Calculated properties

DFT (PBEsol) gives SrSbS4 (space group P-1) (-1.5% biaxial strain in the (001) plane) an electron effective mass of 0.48 m_e.

OFR2 gives Ca4AsS2Cl (space group #139) (remark: doubtful) an electron effective mass of 0.42 m_e.

LDA+SOC gives Ar (space group #229) (under 2 GPa pressure) an electron effective mass of 0.51 m_e. In experiments on Ar (solid, Fm-3m) at ambient pressure, the electron mass is 0.5 m_e (from Wannier series of Xe impurity, impurity exciton spectra).

rVV10 predicts that C4H9Cl2F3O3PTeSb (space group #14) has an electron effective mass of 1.40 m_e.

rev-vdW-DF2 predicts that MoW3Te8 (space group #44) ((010) biaxial strain, ε = +2%) has an electron effective mass of 0.62 m_e.

DFT-LDA gives BaSiF6 (space group R-3) an electron effective mass of 0.57 m_e.

DFT-LDA predicts that MgCN2 (space group #166) ((11-20) biaxial strain, ε = -0.5%) (remark: doubtful) has an electron effective mass of 0.93 m_e.

mBJ gives CdSe (space group #160) an electron effective mass of 0.17 m_e. Measurements on CdSe (P63mc) find an electron mass of 0.13 m_e (at Γ).

rMS-RPBEl gives CaAgTeBr (space group #166) (cell parameters taken from CaAgTeI) an electron effective mass of 0.34 m_e.

DFT (PBEsol) predicts that YSc2AlN4 (space group #12) ((010) biaxial strain, ε = +1%) (remark: doubtful: the gap is so narrow that the bands may be inverted) has an electron effective mass of 0.27 m_e.

LAK gives KNbO3 (space group #221) (under 4 GPa pressure) (remark: doubtful) an electron effective mass of 0.43 m_e.

r2SCAN meta-GGA predicts that Cs2ScI5 (space group #123) (-1.5% [001] uniaxial strain) (remark: doubtful) has an electron effective mass of 2.50 m_e.

r2SCAN meta-GGA gives MgLa2ZrO6 (space group #148) ((0001) biaxial strain, ε = +1%) an electron effective mass of 2.10 m_e.

HSE06 hybrid DFT predicts that alpha-CuGaO2 (strained +1.12% in shear between [1-100] and [0001]) has an electron effective mass of 0.46 m_e.

mTASK gives AuPF6 (space group #216) an electron effective mass of 0.73 m_e.

r2SCAN+D3(BJ) predicts that C12H10Cl2ZnN2O4 (space group P-1) has an electron effective mass of 2.49 m_e.

DFT (PBEsol) predicts that Mg2SiS4 (space group #164) (-2% [11-20] uniaxial strain) has an electron effective mass of 0.32 m_e.

WC gives CdZn5S6 (space group #146) an electron effective mass of 0.16 m_e.

mBJ predicts that pyrite-type GeN2 has an electron effective mass of 0.59 m_e.

optB88-vdW predicts that YZn2SbO6 (space group #146) has an electron effective mass of 0.30 m_e.

N12 gives C8H18N4O6 (space group #14) (under 1 GPa pressure) an electron effective mass of 5.06 m_e.

r2SCAN meta-GGA gives gamma-PbGe4O9 (remark: doubtful) an electron effective mass of 1.37 m_e.

r2SCAN+D3(BJ) gives HfSSe (space group #12) (under 3 GPa pressure) an electron effective mass of 0.51 m_e.

EV93 predicts that Cs2TaSBr5 (space group #107) (remark: doubtful) has an electron effective mass of 1.73 m_e.